Simulation summary

monoclinic HfO2 [P21/c], Mg on Hf's site next to Sc on Hf's site, charge 0, spin 1/2, about C1 symmetry, nucleus: Sc with 7 O at 2.10 to 2.28 Å, part of the defect, 2.28 Å from the atom with the most spin by r2SCAN on HSE06 geometries (remark: transition-metal guests' couplings missed their lab check) -> ⁴⁵Sc isotropic hfc constant -5.46 MHz, axial ⁴⁵Sc HFC parameter b (A∥ = A_iso + 2b) 0.74 MHz
baddeleyite (ZrO2), Sc(Zr)–F(O), charge +1, spin 1/2, on the O site with 3 Zr at a mean 2.09 Å, about C1 symmetry, nucleus: Sc with 6 O at 2.08 to 2.22 Å and 1 F at 2.19 Å, part of the defect, 2.16 Å from the atom with the most spin by PBEsol on HSE06 geometries (remark: transition-metal guests' couplings missed their lab check) -> ⁴⁵Sc isotropic hfc constant -7.11 MHz, axial ⁴⁵Sc HFC parameter b (A∥ = A_iso + 2b) -0.20 MHz